compound, symmetry, case, theory, remark, result
Nb5B6, "Cmmm, #65", +1% (001) biaxial strain, DFT (r2SCAN), -, average DOS within approximately ±0.4 eV of the Fermi level 0.276 states/eV per atom; strain-induced change in total energy 3.756 meV per atom; average in-plane stress (σxx + σyy)/2 (tensile > 0) 5.608 GPa
W5MoN6, "P3m1, #156", -1% (0001) biaxial strain, r²SCAN+SOC, -, average DOS within approximately ±0.4 eV of the Fermi level 0.626 states/eV per atom
Hf3ZrSe3Te5, P3m1, at 4 GPa, HSE06+D3(BJ), -, average DOS within approximately ±0.4 eV of the Fermi level 0.187 states/eV per atom
Ni9GeSb2, "P4/mmm, #123", -, DFT-LDA, -, average DOS within approximately ±0.4 eV of the Fermi level 0.690 states/eV per atom
Pt5SSe8Te, "P3m1, #156", -, HSE06+D3(BJ), doubtful, average DOS within approximately ±0.4 eV of the Fermi level 0.219 states/eV per atom
WMoRuCo5, "C2, #5", [010] axis strained uniaxially by -0.8%, hybrid DFT (HSE06), -, "average DOS within approximately ±0.4 eV of the Fermi level 0.464 states/eV per atom; strain-induced change in total energy 1.049 meV per atom; σ (uniaxial, tension positive) -3.602 GPa"
Ru3GaGe2, "P-6m2, #187", -, HSEsol, -, average DOS within approximately ±0.4 eV of the Fermi level 0.697 states/eV per atom
FePt2, I41/amd, spins ferromagnetic, DFT (PBEsol), -, average DOS within approximately ±0.4 eV of the Fermi level 0.861 states/eV per atom; spin polarization near the Fermi level -27.51 %; maximum local spin moment 3.033 Bohr magnetons
Cr3Mo3Si2, R-3, -, DFT (PBEsol), -, average DOS within approximately ±0.4 eV of the Fermi level 0.618 states/eV per atom
Ti4Mn2Ir4NiPtAl4, "I-42m, #121", -, AM05, -, average DOS within approximately ±0.4 eV of the Fermi level 0.372 states/eV per atom
Sn4S2OSe3Te2, "Pm, #6", +2.4% (001) biaxial strain, DFT-LDA, -, average DOS within approximately ±0.4 eV of the Fermi level 0.237 states/eV per atom
CoPd2IrGe8, "C2, #5", 6 GPa, DFT-LDA, -, average DOS within approximately ±0.4 eV of the Fermi level 0.288 states/eV per atom
LaIrRhPt3, "Imma, #74", -, mBEEF, -, average DOS within approximately ±0.4 eV of the Fermi level 0.728 states/eV per atom
Zr3Co8In, "P3m1, #156", NM calculation, MS0, -, average DOS within approximately ±0.4 eV of the Fermi level 1.172 states/eV per atom
UPdBi2, "P4/nmm, #129", -, BLYP, -, average DOS within approximately ±0.4 eV of the Fermi level 1.505 states/eV per atom; maximum local spin moment 2.214 Bohr magnetons
TaNbW2Co8, "P3m1, #156", -, MS1, -, average DOS within approximately ±0.4 eV of the Fermi level 1.293 states/eV per atom